Experiment gives bulk HfO2 (monoclinic, P21/c) a band gap of 5.7 eV. When the (010) surface of monoclinic HfO2 (P21/c) (7.7 Å film) is calculated with HSE06@PBE, the calculated band gap is 3.4 eV. When a neutral Sb vacancy defect (VSb) in zinc-blende aluminum antimonide (supercell of 32 atoms, under antimony-rich conditions) is calculated with SevenNet-l3i5 (machine-learned potential), the defect formation energy is 2.7 eV. We ran DFT-PBE on Si substituting for B in calcite LuBO3 (R-3c) (1 in 6) and found that its net spin moment of the cell is 1 μB and its largest spin moment on one atom is 0.248 μB. We ran r2SCAN+rVV10 on AlBAs2 (P-4m2) (remark: doubtful: it includes the strain energy of another functional's geometry) and found that its energy of mixing from BAs and AlAs in the F-43m structure is 232.8 meV/atom. When a vanadium substitutional on Ta in TaWO₄ (#187) (substituted fraction x = 1/4) is calculated with DFT-r2SCAN (remark: doubtful: it includes the strain energy of another functional's geometry), the substitution energy is -0.5 eV. We ran DFT-PBEsol on the (001) surface of rock-salt LuS (Fm-3m) (15.9 Å film) and found that its surface energy is 0.7 J/m². We ran DFT-PBEsol on the (0001) face of 4H-silver (#194) (16.3 Å thin film) and found that its mean distance to the nearest neighbour is 2.857 Å, its distance between the film's outermost nuclei is 13.97 Å and its shortest distance between two atoms is 2.855 Å. When In₄AlGa₃N₈ (#6) is calculated with DFT-PBEsol (remark: doubtful: it includes the strain energy of another functional's geometry), the energy of formation is -0.3 eV per atom.